amorphous In-Ga-Zn oxide (In:Ga:Zn = 1:3:6), Zn atom (bonded to 5 O; 3.39 Å from the defect) at interstitial H (charge -1; as H on metal; nearest metals Ga at 1.6 Å, Ga at 2.3 Å, Zn at 2.6 Å, Zn at 3.1 Å and Zn at 3.3 Å) by r²SCAN (remark: such values missed their lab check; a learned potential made the glass; usually not the lowest form at this charge; the sign means little, as η is near 1) -> quadrupole coupling C_Q of ⁶⁷Zn 13.7 MHz, field-gradient asymmetry η 0.93
C$_2$H$_2$ on the (10-15) surface of ruthenium by RPBE//rev-vdW-DF2 (remark: the same calculation in rev-vdW-DF2 missed its lab check) -> adsorption energy (negative if bound) -2.45 eV, formation energy (against CH4(g) and H2(g)) 2.09 eV
HfO2 in Pca21, N on O's site, charge 0, spin 1/2, on the O site with 3 Hf at a mean 2.10 Å, about C1 symmetry, nucleus: O with 3 Hf at 2.04 to 2.16 Å, 2.67 Å from the atom with the most spin by r²SCAN on HSE06 geometries (remark: the electron may be partly the host's own; in a test radical the isotropic part was over 25% off the all-electron value) -> isotropic ¹⁷O hyperfine coupling a -17.0 MHz, axial ¹⁷O hyperfine coupling b (A∥ = a + 2b) -8.18 MHz
amorphous Al$_2$O$_3$ on an amorphous InGaZn$_4$O$_7$ substrate, model's 2 O atoms bonded to two Al and one In in the amorphous Al2O3 in a stack by PBEsol on HSE06 geometries (remark: atoms' shifts narrowly missed their lab check; one small model of the interface; includes this model's interface dipole) -> mean initial-state O 1s binding-energy shift (relative to the mean line inside the amorphous InGaZn4O7) -0.50 eV, lowest initial-state O 1s binding-energy shift (relative to the mean line inside the amorphous InGaZn4O7) -0.77 eV, highest initial-state O 1s binding-energy shift (relative to the mean line inside the amorphous InGaZn4O7) -0.23 eV
gaseous AsCl2Br⁺, doublet, cation of: bromodichloroarsine by ωB97X-D3(BJ) -> zero-point energy 0.108 eV
bixbyite indium sesquioxide in Ia-3, C$_{\mathrm{O}}$ center, q = +4, C displaced from the lattice site on relaxation, similar to a vacancy–interstitial complex, without phonon–carrier scattering by HSE06 (partly with r²SCAN force constants) + T-matrix and Boltzmann transport (remark: the same calculation in r2SCAN missed its lab check on dopants that give free carriers; the defect's scattering is probably a little low; the change in the bonds probably reaches beyond the atoms calculated; rough, as an atom is too loosely held to be harmonic) -> threshold defect concentration (lowering the lattice thermal conductivity at 300 K by 10%) 1.7e+19 cm⁻³, threshold defect concentration (lowering the lattice thermal conductivity at 300 K by 50%) 2.9e+20 cm⁻³
diffusion of the Ni vacancy along the Σ3 (111)[1-10] symmetric tilt grain boundary in fluorite NiSi2 by RPBE (remark: not checked against measurements) -> segregation energy from the same defect in bulk NiSi2 (negative if bound) -0.09 eV
wurtzite gallium(III) nitride, V$_{\mathrm{Ga}}$-F$_{\mathrm{N}}$ pair, charge 0, spin 1/2, about C1 symmetry, nucleus: N with 3 Ga at 1.92 to 1.93 Å, with the most spin by HSE06 -> net p spin on the atom (in its PAW sphere) 0.539 electrons
step in which adsorbed CCHCHCCCHO and adsorbed O react to give adsorbed CCHCHCCCO and adsorbed OH on Ir(211) by harmonic transition-state theory on rev-vdW-DF2 (remark: this method missed its lab check on barriers) -> log10 of the forward rate constant in s⁻¹ (200 °C, per site at unit coverages) -3.3, log10 of the forward rate constant in s⁻¹ (300 °C, per site at unit coverages) -0.5, log10 of the forward rate constant in s⁻¹ (400 °C, per site at unit coverages) 1.5, log10 of the backward rate constant in s⁻¹ (300 °C, per site at unit coverages) 0.1
dissociation of IF$_6$ into IF$_5$ and F in the gas phase by B2GP-PLYP-D3(BJ)//ωB97X-D3(BJ) (remark: not checked against measurements) -> bond dissociation energy at 0 K 0.94 eV
gaseous SiH2(NEtMe), name: (ethylmethylamido)dihydridosilicon by binary-encounter-Bethe (BEB) theory on Hartree-Fock orbitals with an ωB97M-V threshold (remark: not checked against measurements) -> total electron-impact ionization cross section at 8 eV 0.206 Å², total electron-impact ionization cross section at 10 eV 0.599 Å², total electron-impact ionization cross section at 12 eV 1.09 Å², total electron-impact ionization cross section at 15 eV 2.29 Å², total electron-impact ionization cross section at 20 eV 5.35 Å², total electron-impact ionization cross section at 30 eV 9.96 Å²
Pb2ZrTiO6 in R3m, Cu on Pb's site, on the 3a site with 9 O neighbours at a mean 2.77 Å by r²SCAN (remark: the spin is unsure) -> unpaired electrons (charge +1) 0.0, unpaired electrons (charge 0) 1, unpaired electrons (charge -1) 0.0, local moment on the Cu atom (charge 0, in its PAW sphere) 0.58 μB
copper dialuminide (CuAl$_2$) in I4/mcm, Ti_Al + F_i defect complex, θ phase, 96-atom host supercell by RPBE on rescaled r²SCAN geometries (remark: not checked against measurements; the interaction reaches far, so further shells and periodic images may matter) -> binding energy (of the most stable configuration found, positive if they attract) 0.155 eV
Al filling a single Ni vacancy 0.7 Å beneath the δ-Ni$_2$Si(100) surface with Ni termination, unit cell with b < a < c, Al leaves the site during geometry optimization by rev-vdW-DF2 (remark: this method missed its lab check on pure metals; reference state: a host atom moved far off its site) -> segregation energy (from the like site 3.8 Å deep, negative if this site is favored) -0.54 eV
the gas-phase dissociation Ge(O)Me2⁻ → Ge(O)Me⁻ + CH3 by ωB97M-V//ωB97X-D3(BJ) (remark: not checked against measurements) -> dissociation energy at 0 K 1.43 eV
HZO (HfZrO$_4$) in Pc, V$_{\mathrm{O}}$ center, polar orthorhombic phase, Hf and Zr in alternate (001) planes, charge +1, spin 1/2, on the O site with 1 Hf and 2 Zr at a mean 2.11 Å, about C1 symmetry, nucleus: O with 2 Zr at 2.14 to 2.15 Å and 2 Hf at 2.14 to 2.29 Å, 2.15 Å from the atom with the most spin by PBEsol on HSE06 geometries -> isotropic ¹⁷O hyperfine coupling a -13.3 MHz, axial ¹⁷O hyperfine coupling b (A∥ = a + 2b) -2.02 MHz, quadrupole coupling eQVzz/h of ¹⁷O -1.14 MHz, net spin on the atom (in its Voronoi cell) 0.014 electrons
SrRh$_6$As$_4$ in P-6m2, r2SCAN-optimized geometry by HSE06 + Boltzmann transport with a constant relaxation time (remark: the same calculation in r2SCAN missed its lab check on Hall coefficients for a constant mean free path; a component's sign depends on the scattering that is assumed) -> ordinary weak-field Hall coefficient at 295 K (negative if electron-like) (field along a) -2.32 ×10⁻¹⁰ m³/C, ordinary weak-field Hall coefficient at 295 K (negative if electron-like) (field along c) 0.952 ×10⁻¹⁰ m³/C, ordinary weak-field Hall coefficient at 295 K (negative if electron-like) (averaged over directions) -1.23 ×10⁻¹⁰ m³/C
Rh–acac bond cleavage on Rh(111) (Rh(acac)(CO)* → Rh(CO)* + acac*), acac: acetylacetonate by rev-vdW-DF2 (remark: this method missed its lab check) -> activation barrier from the adsorbed reactant 0.98 eV
the gas-phase reaction In(NMe2)3 + HF → InF(NMe2)2 + HNMe2 by ωB97M-V//PBE0-D3(BJ) (remark: not checked against measurements) -> reaction enthalpy at 298 K -69.6 kJ/mol, Gibbs energy of reaction at 298 K and 1 bar -80 kJ/mol, Gibbs energy of reaction at 500 K and 1 bar -88 kJ/mol, Gibbs energy of reaction at 700 K and 1 bar -96 kJ/mol
gaseous ZnEt(OH)⁻, doublet, anion of: ethyl(hydroxo)zinc by ωB97X-D3(BJ) (remark: the ion is at best metastable) -> Hirshfeld charge on the Zn atom -0.07 e, Hirshfeld charge on the ethyl ligand -0.45 e, Hirshfeld charge on the hydroxo ligand -0.48 e, Hirshfeld spin population on the Zn atom 0.71, Hirshfeld spin population on the ethyl ligand 0.18, Hirshfeld spin population on the hydroxo ligand 0.11
gaseous RhOF2, name: difluorooxorhodium by ωB97X-D3(BJ) -> Hirshfeld charge on the Rh atom 0.74 e, Hirshfeld charge on the O atom -0.19 e, Hirshfeld charge on each F atom -0.28 e, Hirshfeld spin population on the Rh atom 0.56, Hirshfeld spin population on the O atom 0.41, Hirshfeld spin population on each F atom 0.02
pristine NiSi(010) in the Pnma setting with b as the smallest lattice parameter, Si atom (in C6H18N3Si; bonded to 3 N, and to Si of the surface) of reacted SiH(NMe2)3 (split into C6H18N3Si (on Si) and H (on Ni)), θ = 0.89 nm⁻² by PBEsol ΔSCF on r²SCAN+rVV10 geometries (remark: its lab check passed, but had no case like this; the thin slab distorts; the surface is metastable, as it has a lower form; other products may be lower) -> core-level Si 2p3/2 binding energy (from the Fermi level, calibrated to one measured line) 101.40 eV, core-level Si 2p3/2 binding-energy shift (relative to the substrate's own line) 1.63 eV
eta2-CuAl by r²SCAN + SOC (remark: not checked against measurements) -> Fermi surface area summed over both spins 24.9 Å⁻², mean Fermi velocity 11.6 ×10⁵ m/s, density of states at the Fermi level 0.193 states/(eV atom)
the gas-phase reaction SnMe(NMe2)3 + HF → SnF(NMe2)3 + CH4 by CCSD(T)//PBE0-D3(BJ) (remark: not checked against measurements) -> reaction enthalpy at 298 K -78.5 kJ/mol